Within PET-OMat-S (machine-learned potential), FeCo5Al4 (P4/mmm) is found to have a B0 of 172 GPa.
Within SevenNet-l3i5 (machine-learned potential), TiSiO4 (F-43m) is found to have a B0 of 105 GPa.
TiMoSi2C4 (P3m1) was studied in MACE-MPA-0 (machine-learned potential), where its B0 equals 174 GPa.
tetragonal Sc3Cu2Li (#123) (in the Sc3Cu2Zn lattice) was studied in PET-OMAD-S (machine-learned potential), where its B0 equals 68 GPa.
tetragonal AgCo3CuAl3 (#99) was studied in MACE-MPA-0 (machine-learned potential), where its B0 equals 142 GPa.
orthorhombic Co7Cu (#44) was studied in MACE-MPA-0 (machine-learned potential), where its B0 equals 187 GPa.
L12 TiPd3 was studied in HSE06 hybrid DFT, where its B0 equals 199 GPa.
orthorhombic TaV3Pt4 (#25) was studied in PET-OMat-S (machine-learned potential), where its B0 equals 215 GPa.